Calculations on the solute Mn on the (110) surface of cubic Mo [Im-3m] (unreconstructed vicinal (5 4 -1) surface, steps along [1-11], terrace width 11.5 Å, one Mn atom per 8.1 Å of step length) with GGA-PBEsol (remark: not checked against measurements) yield an E_terrace − E_step (total energies at the most stable site of each kind, positive if the step is preferred) of 0.18 eV, a shift in step-edge energy per unit length for terrace-to-step transfer of manganese of -22 meV/Å, a log₁₀(θ_step/θ_terrace) for the most favorable step and terrace sites in the dilute Boltzmann limit at 25 °C of 3.0, a log₁₀(θ_step/θ_terrace) for the most favorable step and terrace sites in the dilute Boltzmann limit at 200 °C of 1.9 and a log₁₀(θ_step/θ_terrace) for the most favorable step and terrace sites in the dilute Boltzmann limit at 400 °C of 1.3.
Calculations on adsorbed atomic O on the (111) surface of Cu [Fm-3m] (unreconstructed, with the B step (close-packed, with a triangular microfacet), on the vicinal (332) surface with terraces 11.7 Å wide, one O per 7.6 Å of step) with r²SCAN+rVV10 on rescaled PBEsol geometries (remark: not checked against measurements) yield an E_terrace − E_step (total energies at the most stable site of each kind, positive if the step is preferred) of 0.29 eV, a shift in step-edge energy per unit length for terrace-to-step transfer of oxygen of -38 meV/Å, a log₁₀(θ_step/θ_terrace) for the most favorable step and terrace sites in the dilute Boltzmann limit at 25 °C of 4.8, a log₁₀(θ_step/θ_terrace) for the most favorable step and terrace sites in the dilute Boltzmann limit at 200 °C of 3.0 and a log₁₀(θ_step/θ_terrace) for the most favorable step and terrace sites in the dilute Boltzmann limit at 400 °C of 2.1.
With GGA-PBEsol, we obtain for the solute Ag on the (0001) surface of Ru [P63/mmc] (unreconstructed, with the B step (close-packed, with a triangular microfacet), on the vicinal (01-19) surface with terraces 10.5 Å wide on average, between A and B steps in turn, one Ag per 8.1 Å of step) (remark: not checked against measurements) an E_terrace − E_step (total energies at the most stable site of each kind, positive if the step is preferred) of 0.31 eV, a shift in step-edge energy per unit length for terrace-to-step transfer of silver of -39 meV/Å, a log₁₀(θ_step/θ_terrace) for the most favorable step and terrace sites in the dilute Boltzmann limit at 25 °C of 5.3, a log₁₀(θ_step/θ_terrace) for the most favorable step and terrace sites in the dilute Boltzmann limit at 200 °C of 3.3 and a log₁₀(θ_step/θ_terrace) for the most favorable step and terrace sites in the dilute Boltzmann limit at 400 °C of 2.3.
With RPBE on rescaled PBEsol geometries, we obtain for adsorbed atomic O on the (111) surface of cubic Rh [Fm-3m] (close-packed A step (square microfacet), unreconstructed vicinal (557) surface, terrace width 13.1 Å, one O per 8.0 Å of step length) (remark: not checked against measurements) an E_terrace − E_step (total energies at the most stable site of each kind, positive if the step is preferred) of 0.27 eV, a shift in step-edge energy per unit length for terrace-to-step transfer of oxygen of -33 meV/Å, a log₁₀(θ_step/θ_terrace) for the most favorable step and terrace sites in the dilute Boltzmann limit at 25 °C of 4.5, a log₁₀(θ_step/θ_terrace) for the most favorable step and terrace sites in the dilute Boltzmann limit at 200 °C of 2.8 and a log₁₀(θ_step/θ_terrace) for the most favorable step and terrace sites in the dilute Boltzmann limit at 400 °C of 2.0.
With r²SCAN+rVV10 on rescaled PBEsol geometries, we obtain for adsorbed atomic H on the (111) surface of cubic Pt [Fm-3m] (unreconstructed vicinal (332) surface, close-packed B-type steps (triangular microfacet), terrace width 12.8 Å, one H atom per 8.3 Å of step length) (remark: not checked against measurements) an E_terrace − E_step (total energies at the most stable site of each kind, positive if the step is preferred) of -0.06 eV, a shift in step-edge energy per unit length for terrace-to-step transfer of hydrogen of 7 meV/Å, a log₁₀(θ_step/θ_terrace) for the most favorable step and terrace sites in the dilute Boltzmann limit at 25 °C of -1.0, a log₁₀(θ_step/θ_terrace) for the most favorable step and terrace sites in the dilute Boltzmann limit at 200 °C of -0.7 and a log₁₀(θ_step/θ_terrace) for the most favorable step and terrace sites in the dilute Boltzmann limit at 400 °C of -0.5.
With r²SCAN+rVV10 on rescaled PBEsol geometries, we obtain for the solute In on the (111) surface of cubic Pd [Fm-3m] (close-packed A step (square microfacet), unreconstructed vicinal (557) surface, terrace width 13.4 Å, one In per 8.2 Å of step length) (remark: not checked against measurements; run without spin, though the metal is nearly magnetic; the binding is too near zero to tell its sign) an E_terrace − E_step (total energies at the most stable site of each kind, positive if the step is preferred) of -0.01 eV, a shift in step-edge energy per unit length for terrace-to-step transfer of indium of 1 meV/Å, a log₁₀(θ_step/θ_terrace) for the most favorable step and terrace sites in the dilute Boltzmann limit at 25 °C of -0.1, a log₁₀(θ_step/θ_terrace) for the most favorable step and terrace sites in the dilute Boltzmann limit at 200 °C of -0.1 and a log₁₀(θ_step/θ_terrace) for the most favorable step and terrace sites in the dilute Boltzmann limit at 400 °C of 0.0.